Computed values

pristine (1-102) facet of α-Al$_2$O$_3$, etch step CH2F2(g) → CH2F (on 1 Al and 1 O) + F (on 1 Al) (CH2F2 breaking its C-F bond), simulation cell of 1.22 nm² | RPBE//r2SCAN+rVV10 (remark: not checked against measurements) | E$_{ads}$ of the reactant (negative if bound): -0.01 eV | reaction energy from separated reactants to product: -1.10 eV
F-adsorbed Nb(110) (θ = 26.1 F/nm², initially adsorbate-free surface), surface area of 0.92 nm² per cell | r2SCAN+rVV10 (remark: a rebuilt layer, which a real surface needn't reach) | mean net atomic charge (Bader) before modification, surface Nb that gains 3 added F neighbours: -0.11 e | mean Bader charge of surface Nb bonded to 3 added F, after modification: 0.67 e | starting mean length of the surviving Nb–Nb back bonds at surface Nb to which 3 added F will be bonded: 2.826 Å | avg. Nb-Nb back bond length, modified surface, intact bonds, surface Nb with 3 added F: 2.840 Å
monoclinic hafnia, lutetium–lutetium defect pair (Lu$_\text{Hf}$–Lu$_\text{Hf}$), total magnetization (μB): 0 for q = 0, 1 for q = -1, metastable minimum for q = -1 | DD-r2SCAN (remark: one charge is never the lowest (negative U); from an extrapolated curve; such values missed their lab check) | reorganisation energy λ for q = 0, starting at the q = -1 equilibrium geometry: 2.86 eV
free-standing (10-10) film of 4 cation layers cut from hexagonal (P-3m1) La$_2$O$_3$, 2×1 slab supercell, top and bottom each binding 2 HF per 48 Å² cell, (hkl) in the 3.9 × 3.9 × 6.1 Å setting | HSE06 on r2SCAN+rVV10 geometries (remark: not checked against measurements; the bare film is only metastable; sensitive to the arrangement of H) | change in ionization potential relative to the bare film (from the bulk VBM, averaged over both surfaces): 0.45 eV
H interstitial near the amorphous ZrO$_2$/amorphous Al$_2$O$_3$ interface, 0.3 Å from interface 2 in a-Al$_2$O$_3$, bonded to 1 O for q = +1 and to 2 Zr for q = -1, E$_F$ at the VBM of a-ZrO$_2$, relative to H$_2$ molecules | HISS (remark: one site in one model; not checked against measurements) | formation energy of the defect with charge q = +1: -3.55 eV | formation energy of the defect with charge q = -1: 4.71 eV
shorted capacitor of tetragonal (P4mm) BaTiO3 (001) between Ru(0001) electrodes, 11 cation planes thick, ending in BaO, hcp Ru strained to fit the film, single domain | RPBE on r2SCAN+rVV10 geometries (remark: not checked against measurements; an interface reacted) | out-of-plane electric field in the film (negative when opposite to the polarization): 0.5 MV/cm
Si dangling bond back-bonded to three Si atoms near the HfO$_2$/Si(001) interface, 0.7 Å into the Si from interface 2, the lower (001) face of Si against HfO2, total charge -1, reaction: Si-H → H in one of that atom's back bonds | HISS (remark: one path at one site in one model; a carrier stays in the bands, so the reacting atoms have another charge; the same calculation in HSE06 missed its lab check) | E$_a$,fwd: 1.64 eV | reverse barrier: 0.67 eV | ΔE = E$_{final}$ − E$_{initial}$: 0.98 eV
gas-phase ligand exchange CpMo(CO)2(allyl) + AlH(CH$_3$)$_2$ → CpMo(CO)2H + Al(CH$_2$CHCH$_2$)(CH$_3$)$_2$ | PW6B95-D3(BJ)//ωB97X-D3(BJ) (remark: not checked against measurements) | 298 K enthalpy of the transition structure for elementary step 1 of 2 on the singlet PES relative to infinitely separated reactants: 58.2 kJ mol⁻¹
ferroelectric LN, substitutional platinum on the niobium site, using elemental reference phases for the atomic chemical potentials | r2SCAN with HSE06 band edges (remark: not checked against measurements) | midgap formation energy: 9.05 eV | preferred defect charge q with the electron chemical potential at mid-gap: -1 e
zincblende gallium(III) arsenide, interstitial tungsten, charge +1, spin 1/2, about C3v symmetry, nucleus: As with 4 Ga at 2.48 to 2.59 Å and 1 W at 2.78 Å, 2.78 Å from the atom with the most spin, mean of 3 alike | r2SCAN on HSE06 geometries (remark: the isotropic part lacks core polarization; in a test radical the isotropic part was over 25% off the all-electron value) | ⁷⁵As isotropic hyperfine coupling constant a$_{iso}$: 19.0 MHz | axial component T of the As-75 hyperfine tensor (A∥ = a$_{iso}$ + 2T): 21.1 MHz
bare monoclinic-phase ZrO$_2$ (-111) substrate, surface O atom (bonded to 2 Zr, and to Ti of the adsorbate; 0.1 Å above the adsorbate-free surface's top heavy atom) beside intact adsorbed TiCl4, adsorbed at an areal density of 0.75/nm² | PBEsol ΔSCF on r2SCAN+rVV10 geometries (remark: its lab check passed, but had no case like this) | O 1s core-level binding energy (CLBE, from the surface's pre-adsorption vacuum level, aligned to one measured peak): 536.13 eV | O 1s CLS relative to the substrate component: 0.79 eV
diamond-cubic germanium (space group Fd-3m), interstitial titanium, at the measured lattice, charge +2, spin 1, about C3v symmetry, nucleus: Ge with 4 Ge at 2.43 to 2.52 Å and 1 Ti at 2.61 Å, 2.61 Å from the atom with the most spin | DD-PBE0 on HSE06 geometries (remark: the isotropic part lacks core polarization) | ⁷³Ge Fermi contact hyperfine interaction: 2.36 MHz | anisotropic ⁷³Ge hyperfine coupling constant b (A∥ = a + 2b): 0.45 MHz
InClI$_2$ + HI → InI$_3$ + HCl (gas-phase protonolysis) | ωB97X-D3(BJ) | entropy of the singlet transition state relative to the separated reactants at 298 K and 1 bar: -151.0 J/(mol K) | zero-point energy of the singlet transition state relative to the separated reactants: -1.9 kJ mol⁻¹
hydroxylated (001) surface of anatase TiO$_2$, bearing 4.7 terminal OH groups per square nanometre, reaction O-H* + Ti(NEt2)4 → O-Ti(NEt2)3* + HNEt2 (first ligand exchange), A = 1.28 nm² per surface cell | HSE06-D3(BJ)//r2SCAN+rVV10 (remark: not checked against measurements) | E(separated products) − E(separated reactants): -1.74 eV | reaction energy for the lowest-energy site found, between separated reactants and separated products: -2.11 eV | pre-desorption reaction energy, from separated reactants to adsorbed products: -1.84 eV | energy of desorption of the gaseous product: 0.10 eV
sinoite (disilicon dinitride oxide), boron–nitrogen defect pair (B$_\text{Si}$–N$_\text{O}$), -1 charge state, S = 1/2, symmetry close to C1 | HSE06 | sum of B atomic spin populations: -0.01 electrons | sum of N atomic spin populations: 0.98 electrons | sum of O atomic spin populations: 0.01 electrons | sum of Si atomic spin populations: 0.02 electrons
Al(iPr-amd)Cl2 adsorbed on Al/Cu-terminated η2-CuAl(001) (axes b < c < a), iPr-amd: N,N'-diisopropylacetamidinate | rev-vdW-DF2 | change in zero-point energy upon adsorption: 0 eV | net QTAIM charge on the adsorbate: -0.55 e | work function shift on adsorption at 1 adsorbate per 1.48 nm²: -0.88 eV | largest harmonic frequency of the adsorbed species: 3063 cm-1
the gas-phase protolysis Ti(CH3)Cl3 + HI → Ti(CH3)Cl2I + HCl | ωB97M-V//ωB97X-D3(BJ) (remark: this method missed its lab check on transition metals' reaction enthalpies) | ΔH$_{rxn}$ at 298 K: 17.4 kJ mol⁻¹ | Δ$_r$G(100 °C, 1 bar): 15.2 kJ mol⁻¹ | Δ$_r$G(200 °C, 1 bar): 14.8 kJ mol⁻¹ | Δ$_r$G(300 °C, 1 bar): 14.5 kJ mol⁻¹ | Δ$_r$G(400 °C, 1 bar): 14.2 kJ mol⁻¹
alpha-quartz silicon dioxide (space group P3$_2$21), boron–nitrogen defect pair (B$_\text{Si}$–N$_\text{O}$), lowest-energy configuration for each charge state | r²SCAN (remark: the supercell may bias an open shell's anisotropy; not checked against measurements) | lowest principal value of the elastic dipole tensor for q = -1, E$_F$ = E$_{VBM}$ (positive = expansive): -4.3 eV | elastic dipole tensor, middle principal component, q = -1, E$_F$ at VBM, positive if the defect expands the lattice: -3.1 eV | largest principal elastic dipole component, q = -1, Fermi level referenced to and set at the VBM (positive sign for lattice dilation): -0.3 eV
(CH3)2NNH2 on Ru(0001) with 9.8 preadsorbed CO per nm², slab cell with a surface area of 1.02 nm² | r2SCAN+rVV10//rev-vdW-DF2 (remark: the same calculation in rev-vdW-DF2 missed its lab check on clean surfaces; the layer rearranges into a higher form than its reference, and a lower one may exist) | E$_{ads}$ (negative if bound): -1.77 eV | adsorption energy relative to that on the clean surface (positive = destabilized): 0.30 eV
IGZO (space group P2/m), tungsten–vacancy defect pair (W$_\text{In}$–V$_\text{Zn}$), cations ordered, In site, first shell of 6 O with mean distance 2.19 Å, m$_{tot}$ = 0 μB at q = +1 and 1 μB at q = 0 | HSE06 | (+/0) donor level above the valence band: 2.77 eV | (+/0) donor level below the conduction band: 0.25 eV
gaseous TeBr(NH2), name: amidobromotellurium | binary-encounter-Bethe (BEB) theory on G0W0 levels//ωB97X-D3(BJ) (remark: not checked against measurements) | Maxwellian electron-impact ionization rate coefficient at T$_e$ = 2 eV: 8e-16 m³/s | Maxwellian electron-impact ionization rate coefficient at T$_e$ = 3 eV: 5.1e-15 m³/s | Maxwellian electron-impact ionization rate coefficient at T$_e$ = 5 eV: 2.6e-14 m³/s | Maxwellian electron-impact ionization rate coefficient at T$_e$ = 10 eV: 1.1e-13 m³/s
a-Ga-Zn-O (cation ratio Ga:Zn = 1:1), Ga atom (neighbours O at 1.80, 1.83 and 1.89 Å; H at 1.65 Å; nearest metal Zn at 3.11 Å; 1.65 Å from the defect) at an O vacancy holding one H (charge -1; as H on metal; the missing O was bonded to 2 Ga and 2 Zn; nearest metals Ga at 1.7 Å, Zn at 2.1 Å, Ga at 2.3 Å, Zn at 2.4 Å and Zn at 2.8 Å) | r²SCAN (remark: such values missed their lab check; a learned potential made the glass; it may ionize in a larger cell; metals trap two of the electrons) | ⁷¹Ga quadrupolar coupling constant C_Q: 18.0 MHz | η$_Q$: 0.66
thermal ALD of Pt on Pt(111) from Pt(CH3)2(cod), then (CH3)2NNH2, doses: 10 Pa for 2 s then 100 Pa for 10 s, with 5 s purges, cod: 1,5-cyclooctadiene | a mean-field microkinetic model on r2SCAN+rVV10//rev-vdW-DF2 (worse than guessing on published processes) (remark: this model missed its lab check; the precursor already loosens a ligand as it lands; the model has no sink for the precursor's carbon, so any that stays limits growth; no growth of Pt, with solid C favoured; that may be false, as this functional puts deposition too far uphill) | net Pt growth per cycle at 100 °C: 0.00 atoms/nm² | net Pt growth per cycle at 200 °C: 0.00 atoms/nm² | net Pt growth per cycle at 300 °C: 0.00 atoms/nm² | net Pt growth per cycle at 400 °C: 0.00 atoms/nm²
reaction Co(acac)2* → Co(acac)* + acac* on Si-terminated CoSi2(111) precovered with 2.7 acac per nm², 1.49 nm² cell, acac: acetylacetonate | harmonic transition-state theory on RPBE//rev-vdW-DF2 (remark: the barrier may be far too high, as the path may not begin at the reactant's lowest pose; the layer rearranges into a higher form than its reference, and a lower one may exist; the search may have missed a lower arrangement of the layer; may be too fast, as any rise to the separated fragments isn't counted) | log10 of the unblocked reaction probability per gas-surface encounter at 300 °C (no blocking by the layer): -45.8
amorphous In-Ga-Zn oxide (In:Ga:Zn = 5:1:3), Zn atom (bonded to 5 O; 3.98 Å from the defect) at an O vacancy (charge 0; the missing O was bonded to 2 In and 2 Zn; nearest metals Zn at 1.5 Å, In at 1.9 Å, In at 2.0 Å, Zn at 2.9 Å and Zn at 3.5 Å) | HSE06 on r2SCAN geometries (remark: such values missed their lab check; a learned potential made the glass; the structure isn't a minimum in HSE06) | ⁶⁷Zn C_Q: -16.9 MHz
ordered Ga$_{0.875}$Al$_{0.125}$As (space group F-43m), substitutional chromium on the aluminum site, atomically ordered alloy | r2SCAN with HSE06 band edges (remark: such peaks were too low in GaN; this method missed its lab check on levels) | vertical emission energy for radiative hole capture by the -1 state: 0.78 eV
a single Sn adatom on Re(0001) | RPBE (remark: the same calculation in r2SCAN+rVV10 missed its lab check on metal adatoms) | atomic adsorption energy with respect to the isolated atom (negative means binding): -3.556 eV
diamond cubic silicon (space group Fd-3m), bismuth–platinum defect pair (Bi$_\text{Si}$–Pt$_\text{Si}$), charge 0, spin 1/2, about Cs symmetry, nucleus: Si with 4 Si at 2.35 to 2.36 Å, 3.47 Å from the atom with the most spin | PBEsol on HSE06 geometries (remark: the ground state is unsure) | Voronoi spin population of the atom: 0.030 electrons
RuAl (CsCl prototype), Σ5 (210)[001] symmetric tilt GB, W on Al site, solute on the Al site 3.5 Å away from the interface plane, boundary area of 1.19 nm² per solute atom | r²SCAN (remark: not checked against measurements) | solute binding energy relative to a substitutional site in bulk RuAl, negative if bound: 0.27 eV
a-InGaZnO (In:Ga:Zn = 3:2:1), O atom (bonded to 1 In, 1 Ga and 2 Zn; 3.64 Å from the defect) at interstitial H (charge -1; as a hydroxyl; nearest metals Zn at 2.2 Å, Zn at 2.4 Å, Zn at 2.5 Å, In at 3.0 Å and In at 3.1 Å) | LAK on r2SCAN geometries (remark: such values missed their lab check; a learned potential made the glass; the structure isn't a minimum in HSE06; it may ionize in a larger cell; metals trap two of the electrons, and in HSE06 such forms are almost never as stable as charge +1) | ¹⁷O C_Q: -2.35 MHz
a-In-Zn-O (cation ratio In:Zn = 1:5), O atom (neighbours Zn at 1.91 Å (which has 4 O), Zn at 1.92 Å (4 O), Zn at 2.12 Å (5 O), Zn at 2.14 Å (4 O); 2.78 Å from the defect) at an O vacancy with one H 2.1 Å away (charge 0; as H on metal; the missing O was bonded to 4 Zn; the metals nearest to the vacant site are Zn at 1.9 Å, Zn at 2.0 Å, Zn at 2.1 Å, Zn at 2.4 Å and Zn at 2.7 Å) | r²SCAN (remark: a learned potential made the glass; it may ionize in a larger cell; this form is never the stable one in HSE06) | atomic s spin population ρ$_s$ in the PAW sphere: 0.007 electrons | p-projected spin density integrated over the atomic PAW sphere: 0.045 electrons
silicon vacancy with 4 added hydrogen atoms near the interface of Si$_4$O$_5$N$_2$ on silicon(001), Si side of interface 1, d = 1.0 Å | r²SCAN (remark: one site in one model; a metastable level in HSE06; the defect moves or rebonds away from this site; the same calculation in HSE06 missed its lab check) | +2/+1 CTL with respect to the VBM of Si: 0.18 eV